DFT results

DFT (r2SCAN) gives K3InBr4(100) surface (space group I4/mmm, No. 139) (16.3 Å film) an ionization energy of 4.65 eV.
DFT (PBEsol) gives Hf substituting for Sc in CaScZn4 (space group F-43m) (1 in 4) a substitution energy of 0.84 eV.
DFT (PBEsol) gives ordered Hf0.2Zr0.1Ti0.7Zn (space group I4mm, No. 107) a formation energy of -0.22 eV/atom.
DFT (r2SCAN) predicts that PtGeSb(001) surface (space group P21/c, No. 14) (11.7 Å film) has a density of states within about 0.2 eV of the Fermi level of 0.278 states/eV per atom.
DFT (LDA) predicts that ordered Mg0.5Cd0.5Se (space group R-3m, No. 166) has a calculated smallest direct gap of 0.636 eV.
HSE06+D3 gives a sheet of Ga2TeSe (space group P63mc) (1 layer) a mean electron effective mass of 0.16 m_e.
r²SCAN+D4+SOC gives AgZn2Ga(110) surface (space group P4/mmm, No. 123) (9.6 Å film) (remark: doubtful) a work function of 4.26 eV.
DFT (PBEsol) predicts that a two-dimensional crystal of Pt3S2Se4 has an electron affinity of 4.42 eV.
DFT (r2SCAN) gives ZnInPS (space group Cm, No. 8) a calculated band gap of 1.25 eV.
DFT (LDA) gives Zr2TaRh(110) surface (space group P4/mmm, No. 123) (4.6 Å film) a work function of 3.35 eV.
SevenNet-0 (machine-learned potential) gives VCo2NiSi5(100) surface (space group Imm2, No. 44) (7.5 Å film) a surface energy of 1.38 J/m2.
WC predicts that the (11-20) surface of PbAl2ZrO6 (space group P-3m1) (5.2 Å film) (remark: doubtful: it includes the strain energy of another functional's geometry) has a surface energy of 0.85 J/m2.
TASK gives Gd incorporated on the Ti sublattice (Gd_{Ti}) in columbite titania (1 in 8) a net spin moment of the cell of 6 μB and a largest spin moment on one atom of 6.689 μB.
r²SCAN+D3(BJ) predicts that a two-dimensional crystal of Zr3VTe8 (space group R-3m, No. 166) (2 layers) has a work function of 5.28 eV.
MACE-MPA-0 (machine-learned potential) predicts that a neutral N monovacancy (V_{N}) (site 5 of 6) in HfZrTi4N6 (space group P3m1, No. 156) (48-atom cell, from the pure elements) has a formation energy of 2.62 eV.
HSEsol predicts that ordered Mg0.4Zn0.6S0.6Te0.4 (space group R3m, No. 160) has a calculated band gap of 1.45 eV.
HSE06+D3(BJ) gives a neutral Te monovacancy (V_{Te}) (2-fold site) in TaPtTe5 (space group P21/m, No. 11) (28-atom cell, from the pure elements) (remark: doubtful: it includes the strain energy of another functional's geometry) a formation energy of 2.48 eV.
r²SCAN+SOC gives W2Ni5Pt (space group Fmmm, No. 69) (close pair) a density of states within about 0.4 eV of the Fermi level of 0.379 states/eV per atom.
hybrid DFT (HSE06) predicts that MgCdZnSe3 (space group Imm2, No. 44) has a calculated band gap of 2.38 eV.
SevenNet-0 (machine-learned potential) predicts that Au2Ag8In(001) surface (space group C2/m, No. 12) (12.5 Å film) has a surface energy of 0.88 J/m2.
DFT (r2SCAN) gives a two-dimensional crystal of NiTa2S6 a work function of 5.63 eV.
PBEsol+DMFT predicts that VPt2Se4Te2 (space group C2/m) has a largest lasting moment of a d shell in the paramagnet of 2.041 μB and a largest instantaneous moment of a d shell of 2.492 μB.
hybrid DFT (HSE06) gives Rb2KAs (space group P63/mmc) a lattice constant a of 5.911 Å, a lattice constant c of 10.90 Å, a density of 2.870 g/cm³, a mean distance to the nearest neighbour of 3.516 Å and a shortest distance between two atoms of 3.413 Å.
SG4 predicts that a neutral N monovacancy (V_{N}) (site 6 of 7) in Ga2Al6N7P (space group P3m1, No. 156) (48-atom cell, from the pure elements) (remark: doubtful: it includes the strain energy of another functional's geometry) has a formation energy of 4.92 eV.